Calculated properties

Task: estimate the MACE-MPA-0 (machine-learned potential) result for CuRhAl₁₂ [No. 148] (remark: without LO-TO splitting).
Answer: highest phonon wavenumber at q = 0 (without LO–TO splitting) 321 cm^-1